First-principles data

We ran r2SCAN meta-GGA on C7Ta8 [P-3m1] and found that its magnetic moment is 0.00 μB/atom. When As3NaSn2 [Cmc21] is calculated with HSE06 hybrid DFT, the theoretical smallest valence-to-conduction band separation at the same k-point is 0.93 eV and the theoretical band gap in the presence of spin-orbit coupling is 0.86 eV. We ran r²SCAN+rVV10 on MnSnTe2 [R-3m] and found that its E(lowest non-FM order) − E(FM) is -21 meV per magnetic atom. When Co4Ge [R-3m] is calculated with r2SCAN meta-GGA, the maximum local moment m_max is 1.94 μB, the magnetization is 1.40 T, the abs((N_↑ − N_↓)/(N_↑ + N_↓)) at E_F is 60 % and the E(lowest non-FM order) − E(FM) is 72 meV per magnetic atom. We ran r2SCAN meta-GGA on N5Y3 [P4/mmm] and found that its E_f is -1.32 eV per atom. When C3MgN2Ti4 [R-3m] is calculated with phonons alone in r²SCAN, at 300 K, the electronic mean free path ℓ at T = 300 K calculated with r²SCAN is 13.9 nm. When K2ZnSiSe4 [I-42m] is calculated with r²SCAN+rVV10, with faces that a learned potential relaxed and DFT didn't, the energy of formation of a 5 nm nanocrystal based on surface slabs optimised with an ML potential instead of DFT is -0.969 eV per atom. We ran r2SCAN meta-GGA on the (1 0 1) Br4GeRb2 surface [P21/m] and found that its IP is 5.60 eV. We ran r2SCAN meta-GGA on AgBCsPd14S2 [P1] and found that its E_f is -0.23 eV per atom. When Cs6F24Rb8Si4Te3 [R-3m] is calculated with r2SCAN meta-GGA, the modulus of rigidity (G) is 6 GPa and the tensile modulus is 15 GPa. We ran r2SCAN meta-GGA on Cs2NiPd29S4 [P1] (remark: the magnetic order is undecided) and found that its magnetization is 0.12 T and its abs((N_↑ − N_↓)/(N_↑ + N_↓)) at E_F is 21 %. We ran r2SCAN meta-GGA on CaBAsO5 [P31] and found that its theoretical energy gap is 4.44 eV. We ran r2SCAN meta-GGA on Ga4Ir5O20Si [Cmmm] and found that its density is 8.61 g/cm^3, its energy above the lowest-energy combination of other phases is 65 meV atom⁻¹, its cohesive energy is 5.03 eV per atom and its density of states at the Fermi energy is 0.08 per eV per atom. When ZnGa2S4 [I-42m] is calculated with r2SCAN meta-GGA, the E_f is -0.89 eV per atom. When Mg2Sc2Sn2O9 [P-3] is calculated with HSE06 hybrid DFT, the theoretical smallest valence-to-conduction band separation at the same k-point is 4.34 eV, the density is 5.02 g/cm^3 and the energy above the lowest-energy combination of other phases is 44 meV atom⁻¹. We ran HSE06 hybrid DFT on Ba6CaNi2O18W3 [P-3m1] and found that its theoretical energy gap is 4.44 eV. When HgNa14 [P42/mnm] is calculated with r2SCAN meta-GGA, the magnetic moment is 0.00 μB/atom. We ran HSE06 hybrid DFT on Y7Cu16ZnO32 [P1] and found that its theoretical energy gap is 1.51 eV. We ran HSE06 hybrid DFT on DyLiO2 [Pnma] (remark: 4f levels left out) and found that its theoretical energy gap is 6.32 eV. When Sb7Te [C2/m] is calculated with r²SCAN+rVV10, the bulk modulus K is 54 GPa. When Ge17Se2 [P-3m1] is calculated with r²SCAN+rVV10, the volume is 23.0 Å³ per atom. We ran r2SCAN meta-GGA on the (1 1 0) As4Mo5 surface [I4/m] (remark: on (110), next to Mo) and found that its E_a(NH3(g) dissociative adsorption, r2SCAN) is 0.75 eV, its r²SCAN transition state energy for dissociative chemisorption of NH3 is 0.75 eV and its r²SCAN co-adsorption energy of adjacent NH3 fragments is 0.18 eV. When HgF2·H2O [P4/nmm] is calculated with r²SCAN+rVV10, the theoretical energy gap is 1.31 eV. When Ir3Si [Cmcm] is calculated with r2SCAN meta-GGA, the E_f is -0.32 eV per atom. Measurements on Ir3Si (I4/mcm) find a formation enthalpy of -36.7 kcal/mol (298 K).